Calculated properties

RPBE//rev-vdW-DF2 run on CHCCHCCCH on Ru(10-11) (remark: the same calculation in rev-vdW-DF2 missed its lab check) finished: formation energy (against CH4(g) and H2(g)) = 7.46 eV
B2GP-PLYP-D3(BJ)//ωB97X-D3(BJ) run on the gas-phase dissociative ionization e⁻ + FeOCl2 → FeCl2 + O⁺ + 2 e⁻ (remark: not checked against measurements; the double hybrid and the other functionals disagree; spin-contaminated) finished: thermochemical threshold energy at 0 K = 14.95 eV